| compound | symmetry | case | theory | remark | result |
|---|---|---|---|---|---|
| TaNbW2 | Fm-3m | - | PET-OMAD-S (machine-learned potential) | - | Voigt–Reuss–Hill shear modulus 59.96 GPa; Young's modulus E in the Hill approximation 165.2 GPa; elastic modulus C11 305.8 GPa; elastic modulus C12 183.8 GPa; elastic modulus C44 59.30 GPa; Poisson's ratio (Voigt–Reuss–Hill average) 0.377 |
| lanthanum orthotantalate | No. 36 | point defect Pt_Ta, substituted fraction x = 1/4 | r2SCAN+rVV10 | - | net spin magnetization integrated over the cell 1 μ_B; largest single-site spin moment (m_max) 0.399 μ_B |
| Cu8P | No. 139 | - | DFT-PBEsol | without LO-TO splitting | highest phonon wavenumber at q = 0 (without LO–TO splitting) 235 cm-1 |
| Ta3B2 | P4/mbm | - | DFT (r2SCAN) | - | computed band gap E_g 0.00 eV |
| MoRu3Al2 | P4/mmm | - | DFT-PBEsol | - | B_0 243 GPa |
| Sr2Pt2InSn3 | Cm | (010) surface, 11.1 Å film | hybrid DFT (HSE06) | - | D(E) averaged from about 0.2 eV below to about 0.2 eV above E_F 0.364 states/eV per atom |
| MgRu2Ge2 | No. 127 | neutral point defect Mg_Ru, 30-atom host supercell | TM | - | D(E) averaged from about 0.4 eV below to about 0.4 eV above E_F 0.354 states/eV per atom |
| TaMoN (1 0 1) surface | No. 129 | 5.7 Å thick film | DFT (r2SCAN) | - | E_vac − E_F 4.55 eV |
| ScTaO4 | P21 | - | MACE-MPA-0 (machine-learned potential) | - | heat of formation -3.32 eV per atom |
| MnCoS2 | P-4m2 | sheet, 1 layer | TM | doubtful: it includes the strain energy of another functional's geometry | heat of formation -0.47 eV per atom |
| LaNiAuSn2 | Cmme | Bi substituting for Sn (5-fold site), 1 in 12 | HSE12 | - | D(E) averaged from about 0.4 eV below to about 0.4 eV above E_F 0.287 states/eV per atom |
| Sr2MnReSi2 | P-4m2 | - | DFT-PBEsol | doubtful: the cell and its end members may not have kept one structure | ΔE_mix vs. P4/nmm SrMnSi and P4/nmm SrReSi -13.16 meV per atom |
| rock-salt tantalum(IV) carbide | No. 225 | point defect Pd_Ta, substituted fraction x = 1/16 | DFT (r2SCAN) | - | D(E) averaged from about 0.4 eV below to about 0.4 eV above E_F 0.359 states/eV per atom |
| KLi2VO4 | No. 121 | - | optB88-vdW | doubtful | hole effective mass (harmonic mean over directions) 2.872 m_0 |
| Ge2PtS2Te2 | No. 12 | two-dimensional structure, 1 ML | HSE06+D3 | - | electron affinity (EA) 4.69 eV |
| IrCo | No. 166 | - | DFT (r2SCAN) | - | unit cell dimension a 2.653 Å; cell parameter along the c axis 25.16 Å; calculated density 16.32 g/cm^3; mean distance to the closest neighbouring atom 2.523 Å; smallest interatomic separation 2.441 Å |
| Fe4Rh5Zn | No. 123 | - | HSEsol | - | computed band gap E_g 0.00 eV |
| Mg2SbAsSe6 | No. 146 | - | CAM-B3LYP | doubtful: it includes the strain energy of another functional's geometry | ΔE_mix vs. R-3 MgSbSe3 and R-3 MgAsSe3 1.791 meV per atom |
| D024 TiPt3 | No. 194 | point defect Bi_Ti (site 2 of 2), substituted fraction x = 1/12 | DFT (r2SCAN) | - | D(E) averaged from about 0.4 eV below to about 0.4 eV above E_F 0.524 states/eV per atom |
| Ta3Mo5C4N4 | No. 8 | point defect P_C (site 3 of 3), substituted fraction x = 1/8 | DFT (r2SCAN) | - | D(E) averaged from about 0.4 eV below to about 0.4 eV above E_F 0.330 states/eV per atom |
| wolframite InTaO4 | P2/c | - | AM05 | - | computed widest DOS gap near the Fermi level E_F 3.643 eV; computed energy gap between occupied and unoccupied states 3.643 eV |
| ordered GeS0.375Se0.625 | No. 1 | neutral point defect O_i, pure-element reservoirs, 32-atom supercell | rVV10 | - | energy of formation -0.80 eV |
| Fe2Pd3Au | P4/mmm | (110) surface, 7.7 Å film | hybrid DFT (HSE06) | - | magnetization M 1.28 μB per atom |
| antimony monophosphide | No. 2 | two-dimensional structure, 4 layers thick | r2SCAN+D3(BJ) | doubtful | cleavage energy E_cl 0.39 J/m^2 |
| Zr10FeSb5 | No. 5 | point defect Sc_Zr (6-fold site), substituted fraction x = 1/20 | DFT-PBEsol | - | ΔE_sub -0.06 eV |
| Ta2Al3 (1 0 0) surface | No. 43 | 4.6 Å thick film | DFT-PBEsol | - | E_vac − E_F 4.59 eV |
| Sr4Hf4O11 | No. 25 | - | DFT (r2SCAN) | - | volume per atom 14.4 Å³/atom |
| Nb4B7C | P-6m2 | - | hybrid DFT (HSE06) | - | computed band gap E_g 0.00 eV |
| SrScP (1 0 0) surface | No. 129 | 16.6 Å thick film | MS1 | - | E_vac − E_F 3.14 eV |
| Ba2Zn4Ga3Ge | No. 21 | - | DFT (LDA) | - | D(E) averaged from about 0.4 eV below to about 0.4 eV above E_F 0.450 states/eV per atom |
| CsYIn2Br6 | R3 | S substituting for Br (site 1 of 2), 1 in 18 | DFT (r2SCAN) | - | ΔE_sub 1.29 eV |
| Sc8Cd3Ag | No. 12 | - | DFT-PBEsol | - | D(E) averaged from about 0.4 eV below to about 0.4 eV above E_F 1.390 states/eV per atom; ΔE_mix vs. I4/mmm Sc2Cd and I4/mmm Sc2Ag 10.92 meV per atom |